We ran r2SCAN meta-GGA on a neutral vanadium-on-Ga antisite in GaRh2V [P4/mmm] (relative to the pure elements, supercell of 32 atoms) and found that its formation energy is 0.72 eV.
When AlAgNaBS4 [C2] is calculated with r2SCAN meta-GGA (remark: doubtful: the cell and its end members may not have kept one structure), the energy of mixing from Ag2AlBS4 and Na2AlBS4 in the I-4 structure is 29.13 meV/atom.